Task: estimate the PBEsol ΔSCF on r²SCAN+rVV10 geometries result for a surface Mo atom (bonded to H, O and 10 Mo; 1.2 Å below the adsorbate-free surface's top heavy atom) beside reacted H2S (split into SH (on Mo) and H (on Mo)) on O-covered Mo(110) (0.50 ML, threefold sites, 2×1) (coverage 0.89 per nm²) (remark: other products may be lower).
Answer: core-level Mo 3d5/2 binding energy (from the Fermi level, calibrated to one measured line) 228.01 eV and core-level Mo 3d5/2 binding-energy shift (relative to the substrate's own line) 0.12 eV